DFT results

α-cristobalite SiO2(101) with 4.9 single silanols per nm², C atom (in a molecule with no bond to the surface; bonded to H, 2 C and Hf; one of 5 alike) of intact adsorbed HfCp(NMe2)3, coverage 0.61 per nm²; HSE06 ΔSCF on r2SCAN+rVV10 geometries (remark: not checked against measurements); C 1s binding energy shift relative to C bonded to H, 2 C and Hf in gas-phase HfCp(NMe2)3: 0.39 eV
the reaction Ir(CH2CHCHCH2)Cp(g) + 7/2 H2(g) → Ir(s) + 9/2 C2H4(g); CCSD(T) with measured sublimation enthalpies; ΔH_rxn(298 K): -0.22 eV
Si–N bond cleavage by HF together with H₃O⁺ in the silicon nitride cluster model Si(NH₂)₃-NHSi(OH)₃ in aqueous solution, 1 M pre-complexed etchant, +3 explicit H2O, associative route; r2SCAN-D4/SMD//B3LYP-D4 (remark: this method missed its lab check; in ωB97M-V/SMD it lies below a neighboring minimum, so is no barrier from that side); Gibbs free energy change at 25 °C from the isolated reactants to the third transition state (transfer of hydrogen): -90.0 kJ mol⁻¹; TS4 Gibbs energy ΔG referenced to the separate reactants at 25 °C (transfer of hydrogen): -106.5 kJ mol⁻¹; Gibbs energy of the seventh transition state relative to the separated reactants (H transfer, 25 °C): -147.7 kJ/mol
amorphous Ta2O5 with 4.7 OH per nm², carrying the product of Mo(CO)6 → Mo(CO)5* + CO, reaction Mo(CO)5* + H2 → Mo(CO)5(H2) (which leaves the surface), 1.27 nm² cell, gas at 10 Pa; transition-state theory on r2SCAN+rVV10 (remark: not checked against measurements; one patch of a glass that a learned potential made; the slab has a lower form); log10(k_des/s⁻¹) of the gaseous product at 250 °C: 11.6; log10 of the fraction of impinging molecules that react at 250 °C: -7.2
amorphous Al₂O₃ bearing 7.2 fluorine atoms per square nanometer, reaction F* + SiMe3(NMe2) → NMe2* + SiMe3F (SiMe3(NMe2) = (dimethylamino)trimethylsilane), at a gas pressure of 10 Pa, in a 1.11 nm² simulation cell; transition-state theory on ωB97M-V//r2SCAN+rVV10 (remark: r2SCAN+rVV10 missed its lab check on sticking probabilities; one patch of a glass that a learned potential made; other bonds change too; the slab has a lower form); log10(r_net / s⁻¹) per site at 150 °C, competing reactions neglected: -10.4; log10(r_net / s⁻¹) per site at 250 °C, competing reactions neglected: -5.3; log10(r_net / s⁻¹) per site at 350 °C, competing reactions neglected: -3.0; log10(r_net / s⁻¹) per site at 450 °C, competing reactions neglected: -2.8
amorphous In-Ga-Zn-O (In:Ga:Zn = 5:1:6), In atom (neighbours O at 2.12, 2.17, 2.18, 2.18, 2.24 and 2.24 Å; nearest metal Zn at 2.88 Å; 3.36 Å from the defect) at interstitial H (charge 0; as H on metal; nearest metals Zn at 1.7 Å, In at 2.5 Å, Zn at 3.1 Å, In at 3.1 Å and In at 3.3 Å); HSE06 on r2SCAN geometries (remark: a learned potential made the glass; the structure isn't a minimum in HSE06; this form is never the stable one in HSE06); s-orbital spin population in the atom's PAW sphere: -0.002 electrons; α minus β p-electron population in the atom's PAW sphere: -0.002 electrons; local d spin magnetization in the PAW sphere: 0.000 electrons
Ti monomer on Cu(100), adsorption only, no surface reaction; RPBE (remark: the same calculation in r2SCAN+rVV10 missed its lab check); adatom adsorption energy vs. free atom, sign chosen so that positive means bound: 3.08 eV
zinc-blende SiGe, substitutional selenium impurity at the silicon site, chemically ordered alloy, total spin moment of 1 μ_B in the +1 charge state and 0 μ_B in the 0 charge state; HISS (remark: such values missed their lab check); relaxation energy in charge state +1, from the equilibrium geometry of charge state 0: 0.03 eV; Huang–Rhys S of the final charge state +1 after a vertical transition at the geometry of charge state 0: 0.91; effective vibrational quantum ħΩ at charge +1 along the generalized coordinate Q between charge states +1 and 0: 28 meV; relaxation energy in charge state 0, from the equilibrium geometry of charge state +1: 0.03 eV; Huang–Rhys S of the final charge state 0 after a vertical transition at the geometry of charge state +1: 0.90; effective vibrational quantum ħΩ at charge 0 along the generalized coordinate Q between charge states +1 and 0: 28 meV
underdense amorphous InGaZnO₄ of density 4.75 g/cm³, O atom (bonded to 3 In and 1 Ga; to 2 In and 1 Ga without the defect; 2.70 Å from the defect) at interstitial H (charge -1; as H on metal; nearest metals Zn at 1.7 Å, In at 1.9 Å, In at 3.4 Å, Zn at 3.5 Å and Ga at 3.5 Å); HSE06 on r2SCAN geometries (remark: such values missed their lab check; a learned potential made the glass; usually not the lowest form at this charge; includes a lasting rearrangement of the glass); ¹⁷O quadrupolar coupling constant C_Q: -4.65 MHz
2H-aluminum nitride, substitutional tungsten impurity at the aluminum site, q = +1, S = 2/2, n_def = 1×10²⁰ cm⁻³, without phonon–carrier scattering, orientational average; r2SCAN + T-matrix and Boltzmann transport (remark: this method missed its lab check on dopants that give free carriers; the defect's scattering is probably a little low; leaves out scattering by the defect's spin or reorientation); phononic thermal conductivity kph at 200 K: 133 W/m-K; phononic thermal conductivity kph at 400 K: 90.0 W/m-K; phononic thermal conductivity kph at 600 K: 67.5 W/m-K
wurtzite-type Al₀.₈₃Sc₀.₁₇N with indium substituted on 2.08% of the cation sites, zero stress, one Al₃₉Sc₈InN₄₈ special quasirandom structure (SQS), single-domain; r2SCAN+rVV10 (remark: this method missed its lab check); piezoelectric coefficient d33: 9.9 pm/V; piezoelectric coefficient d31: -3.9 pm/V; piezoelectric coefficient d15: -2.9 pm/V; clamped-film piezoelectric coefficient d33,f along c: 6.54 pm/V
monoclinic ZrO₂, space group P21/c, doped with yttrium (6.25% of cation sites) and containing 1.56% compensating oxygen vacancies, zero stress, one Zr₃₀Y₂O₆₃ special quasirandom structure (SQS); r²SCAN; mean static dielectric constant at fixed strain: 19.7; tr(ε∞)/3: 4.75; smallest principal static relative permittivity, strain-clamped: 16.7; median principal value of the static relative permittivity tensor, constant strain: 20.3; highest principal static k value at fixed strain: 22.0